{"formula": "Ga2Ni4Y2Sr", "sg": "No. 12", "case": "(010)-oriented surface, 4.1 Å thick", "xc": "r²SCAN", "electronic density of states near the Fermi level (within about 0.2 eV) [states/eV per atom]": 0.570}
{"formula": "NbCoP", "sg": "P-62m", "xc": "HSE", "electronic density of states near the Fermi level (within about 0.2 eV) [states/eV per atom]": 0.477}
{"formula": "NiMo2", "sg": "No. 140", "xc": "r²SCAN", "electronic density of states near the Fermi level (within about 0.2 eV) [states/eV per atom]": 0.980}
{"formula": "Al3Nb5", "sg": "No. 140", "case": "(101)-oriented surface, 11.3 Å thick", "xc": "HSE", "electronic density of states near the Fermi level (within about 0.2 eV) [states/eV per atom]": 0.609}
{"formula": "AgInBi", "sg": "F-43m", "case": "(110) surface, 7.2 Å film", "xc": "LDA", "remark": "doubtful", "electronic density of states near the Fermi level (within about 0.2 eV) [states/eV per atom]": 0.533}
{"formula": "PdNi2Al3", "sg": "P4/mmm", "case": "(101) surface, 8.3 Å film", "xc": "GGA-PBEsol", "electronic density of states near the Fermi level (within about 0.2 eV) [states/eV per atom]": 0.536}
{"formula": "Au2MgSrGe2", "sg": "No. 164", "case": "(11-20)-oriented surface, 4.4 Å thick", "xc": "GGA-PBEsol", "electronic density of states near the Fermi level (within about 0.2 eV) [states/eV per atom]": 0.372}
{"formula": "MgTi2Ir2", "case": "(101) film, about 11 Å thick (on the ordered crystal's own axes), with Rh for the outermost Ir", "xc": "GGA-PBEsol", "electronic density of states near the Fermi level (within about 0.2 eV) [states/eV per atom]": 0.765}
{"formula": "ThPd2Ge2", "sg": "I4/mmm", "case": "(100) surface, 6.4 Å film", "xc": "MS-PBEl", "electronic density of states near the Fermi level (within about 0.2 eV) [states/eV per atom]": 0.619}
{"formula": "ZnAu2Mn", "sg": "No. 225", "case": "(110)-oriented surface, 4.4 Å thick", "xc": "r²SCAN", "electronic density of states near the Fermi level (within about 0.2 eV) [states/eV per atom]": 0.443, "maximum atom-resolved spin moment [Bohr magnetons]": 4.457}
{"formula": "Zr4CoAg", "sg": "P4/mmm", "case": "(110) surface, 4.5 Å film", "xc": "HSE12s", "electronic density of states near the Fermi level (within about 0.2 eV) [states/eV per atom]": 0.625, "maximum atom-resolved spin moment [Bohr magnetons]": 1.850}
{"formula": "Mo3CoNi2Si3", "sg": "Imm2", "case": "(100) surface, 3.7 Å film", "xc": "r²SCAN", "electronic density of states near the Fermi level (within about 0.2 eV) [states/eV per atom]": 0.777}